{"formula": "amorphous InGaZnO4 of low density (5.53 g/cm³)", "case": "Ga atom (bonded to 4 O at 1.79 to 1.89 Å), defect-free, quenched sample 6", "xc": "r²SCAN with semicore states", "remark": "such values missed their lab check; a learned potential made the glass", "quadrupole coupling C_Q of ⁷¹Ga [MHz]": -22.0}